DFT results

* C6H8P8S8 (C2/m), at 3 GPa: rVV10 DOS within ~0.4 eV of E_F 0.185 states/eV per atom
* Sc5Pt4Sn (P4/mmm), +2.4% uniaxial strain along [100]: r2SCAN meta-GGA (remark: doubtful: the k-mesh, or the interpolation on it, may be too coarse) strain energy E_s 0.958 meV atom⁻¹, uniaxial stress (tension positive) 0.538 GPa
* Ni2P2Ta (P-3m1): optPBE-vdW DOS within ~0.2 eV of E_F 0.564 states/eV per atom
* COSc2 (R-3m): r2SCAN meta-GGA crystallographic density D_x 3.590 g/cm^3, average nearest-neighbour interatomic distance 2.176 Å, length of lattice vector a 3.363 Å, lattice parameter c 33.41 Å, average distance from the Sc site to its first coordination shell 2.250 Å
* La3Mg4Sr (P4/mmm): DFT (PBEsol) elastic stiffness coefficient c33 42.45 GPa, elastic stiffness coefficient c44 34.11 GPa, Poisson's ratio (Voigt–Reuss–Hill average) 0.249, isotropic aggregate V_P 3.799 km/s, transverse sound velocity v_t of the polycrystalline aggregate 2.196 km/s, elastic Debye temperature θ_D 231.1 K
* AuPbZn2 (P4/mmm): DFT (PBEsol) elastic stiffness coefficient c44 -1.08 GPa
* AgIrRu4 (P3m1): PBEsol+DMFT largest long-lived d-shell local moment in the paramagnetic state 0.153 μB, largest unscreened (instantaneous) d-shell local moment 1.592 μB, effective mass enhancement 1.144
* Ge2H6O2S (Cmcm): HSE06+D3 volume per atom 14.4 A^3/atom
* sulphur dioxide (P2_1), at 1.5 GPa: rev-vdW-DF2 calculated band gap 2.03 eV
* Bi2O6PbSn (R3): DFT (PBEsol) volume per atom 15.8 A^3/atom
* lithium potassium tungstate (I-4): HSE06 hybrid DFT electron band mass 0.73 m_0
* Al5IrNi3Pt (P4mm), +1.2% biaxial strain in the (001) plane: r2SCAN meta-GGA length of lattice vector a 2.946 Å, lattice parameter c 14.67 Å, crystallographic density D_x 9.107 g/cm^3, average nearest-neighbour interatomic distance 2.532 Å, shortest center-to-vertex distance in the Al coordination polyhedron 2.496 Å, longest center-to-vertex distance in the Al coordination polyhedron 3.274 Å